Computed values

Compound, Case, Method, Remark, Minimum energy thermochemically required for the reaction at 0 K [eV]
gas-phase dissociative ionization e⁻ + InMe2(SiH3) → InMe(SiH3)⁺ + CH3 + 2 e⁻, -, B2GP-PLYP-D3(BJ)//ωB97X-D3(BJ), not checked against measurements, 8.42
electron-impact dissociative attachment of CH2SiH3 gas forming SiH2CH2 and H⁻, parent molecule: silylmethyl radical, B2GP-PLYP-D3(BJ)//ωB97X-D3(BJ), not checked against measurements, 1.85
the gas-phase dissociative ionization e⁻ + SiCl2(OH)2 → SiCl(OH)2⁺ + Cl + 2 e⁻, -, B2GP-PLYP-D3(BJ)//ωB97X-D3(BJ), not checked against measurements, 11.95
gas-phase ion-pair formation e⁻ + ZrCl2(NEt2) → ZrCl2⁻ + NEt2⁺ (rearranged) + e⁻, -, r2SCAN-D4//ωB97X-D3(BJ), not checked against measurements, 7.87
the gas-phase dissociative electron attachment e⁻ + Zr(iPr)(OMe)3 → Zr(OMe)3⁻ + iPr, -, ωB97M-V//ωB97X-D3(BJ), not checked against measurements, 2.41
gas-phase ion-pair formation e⁻ + AcOMe → CH3C(O)OCH2⁺ + H⁻ + e⁻, parent molecule: methyl acetate, CCSD(T)//ωB97X-D3(BJ), not checked against measurements, 10.64
gas-phase dissociative ionization e⁻ + HfCpMe3 → HfCpMe2 + CH3⁺ + 2 e⁻, -, B2GP-PLYP-D3(BJ)//ωB97X-D3(BJ), not checked against measurements, 13.14
gas-phase reaction e + SnBr2I → SnBrI + Br⁺ + 2e, -, B2GP-PLYP-D3(BJ)//ωB97X-D3(BJ), not checked against measurements, 13.15
the gas-phase dissociative ionization e⁻ + POBr3 → PBr3⁺ + O + 2 e⁻, -, r2SCAN-D4//ωB97X-D3(BJ), not checked against measurements, 14.30
gas-phase ion-pair formation e⁻ + Hf(NEtMe)2 → Hf(NEtMe)⁺ + NEtMe⁻ + e⁻, -, r2SCAN-D4//ωB97X-D3(BJ), not checked against measurements, 8.82
gas-phase dissociative electron attachment e⁻ + Ag(CNMe) → Ag⁻ + CNMe, CNMe: methyl isocyanide, PBE0-D3(BJ)//ωB97X-D3(BJ), not checked against measurements, -0.81
gas-phase ion-pair formation e⁻ + SeH(NEtMe) → SeH⁻ + NEtMe⁺ (rearranged) + e⁻, -, r2SCAN-D4//ωB97X-D3(BJ), not checked against measurements, 5.05
gas-phase dissociative ionization e⁻ + Sn(OH)(dmamp) → Sn(OH) + dmamp⁺ (rearranged) + 2 e⁻, dmamp: 1-dimethylamino-2-methyl-2-propoxo, PBE0-D3(BJ)//ωB97X-D3(BJ), not checked against measurements, 8.81
dissociative electron attachment to gas-phase Nb(NH2) giving Nb⁻ + NH2, -, CCSD(T)//ωB97X-D3(BJ), not checked against measurements; an atom's spin-orbit lowering may be too small, 3.06
gas-phase dissociative ionization e⁻ + MoMe3 → MoMe2 + CH3⁺ + 2 e⁻, -, r2SCAN-D4//ωB97X-D3(BJ), not checked against measurements, 12.53
the gas-phase dissociative electron attachment e⁻ + Si(O)MeF → SiMeF⁻ + O, -, r2SCAN-D4//ωB97X-D3(BJ), not checked against measurements, 5.81
electron-impact dissociative attachment of CH2Br2 gas forming CHBr2 and H⁻, -, CCSD(T)//ωB97X-D3(BJ), not checked against measurements, 3.40
electron-attachment-induced fragmentation of vapor-phase CF3CHFCHF2 into CHF2CHCF3⁻ and neutral F, "parent molecule: 1,1,1,2,3,3-hexafluoropropane", CCSD(T)//ωB97X-D3(BJ), not checked against measurements, 2.32
the gas-phase dissociative electron attachment e⁻ + C6H5Br → Ph⁻ + Br, parent molecule: bromobenzene, PBE0-D3(BJ)//ωB97X-D3(BJ), not checked against measurements, 2.57
dissociative electron attachment to gas-phase Ag(N2) giving Ag⁻ + N2, -, B2GP-PLYP-D3(BJ)//ωB97X-D3(BJ), not checked against measurements, -1.13
dissociative ionization of gaseous GaH2(OH2) by electron impact to give GaH2 + H2O⁺ + 2 e⁻, -, r2SCAN-D4//ωB97X-D3(BJ), not checked against measurements, 12.79
gas-phase ion-pair formation e⁻ + GaMe2(nBu) → GaMe(nBu)⁺ + CH3⁻ + e⁻, -, r2SCAN-D4//ωB97X-D3(BJ), not checked against measurements, 8.72
gas-phase dissociative electron attachment e⁻ + Mn(MeCp)(CO) → Mn(CO)⁻ + MeCp, -, r2SCAN-D4//ωB97X-D3(BJ), not checked against measurements, 2.86
"dissociative electron ionisation of an isolated SiHClBrI molecule into SiHClBr⁺, atomic iodine and 2 outgoing electrons", -, ωB97M-V//ωB97X-D3(BJ), not checked against measurements, 10.69
gas-phase dissociative ionization e⁻ + SiEt3 → SiEt2 + C2H5⁺ + 2 e⁻, -, r2SCAN-D4//ωB97X-D3(BJ), not checked against measurements, 10.87
the gas-phase ion-pair formation e⁻ + CrO2I2 → CrOI2⁺ + O⁻ + e⁻, -, ωB97M-V//ωB97X-D3(BJ), "not checked against measurements; unsure, as CCSD(T) disagrees; the double hybrid and the other functionals disagree; a ground state's spin is unsure; spin-contaminated", 11.63
electron-impact dissociative attachment of HfH3Cl gas forming HfH2Cl and H⁻, -, r2SCAN-D4//ωB97X-D3(BJ), not checked against measurements, 2.57
the gas-phase dissociative ionization e⁻ + iPr-amd → CH3CHNC(CH3)NCH(CH3)2 + CH3⁺ + 2 e⁻, "parent molecule: the neutral radical of the N,N'-diisopropylacetamidinato ligand", PBE0-D3(BJ)//ωB97X-D3(BJ), not checked against measurements, 11.17
gas-phase dissociative ionization e⁻ + ZnMe2(PH3) → ZnMe2 + PH3⁺ + 2 e⁻, -, PBE0-D3(BJ)//ωB97X-D3(BJ), not checked against measurements, 9.81
gas-phase ion-pair formation e⁻ + PhCHO → Ph⁻ + HCO⁺ + e⁻, parent molecule: benzaldehyde, CCSD(T)//ωB97X-D3(BJ), not checked against measurements, 11.22
electron-impact dissociative attachment of TaCl4(OSiH3) gas forming TaCl3(OSiH3) and Cl⁻, -, ωB97M-V//ωB97X-D3(BJ), not checked against measurements, 0.19
gas-phase ion-pair formation e⁻ + Hf(CF3)(OMe)3 → Hf(OMe)3⁺ + CF3⁻ + e⁻, -, PBE0-D3(BJ)//ωB97X-D3(BJ), not checked against measurements, 7.81